* a-InGaZnO4 (cooling rate 3 K/ps), In atom (bonded to 5 O; 3.78 Å from the defect) at an O vacancy holding one H (charge -1; as H on metal; the missing O was bonded to 2 Ga and 1 Zn; nearest metals Zn at 1.4 Å, Ga at 1.4 Å, Ga at 2.0 Å, Zn at 3.4 Å and Zn at 3.7 Å): DFT-r2SCAN (remark: not checked against measurements; a learned potential made the glass; it may ionize in a larger cell; metals trap two of the electrons, and in HSE06 such forms are almost never as stable as charge +1; without the cell's charged background, about 0.2 eV higher per unit of positive charge; with the core hole its sign may differ) initial-state In 1s binding-energy shift (relative to its element's mean in the defect-free film) -0.02 eV, initial-state In 1s binding-energy shift (relative to the same atom without the defect) 0.10 eV